Simulation summary

PBE+D3(BJ) run on In6Te2SeS3 in Cm, No. 8 finished: formation energy per atom = -0.44 eV atom⁻¹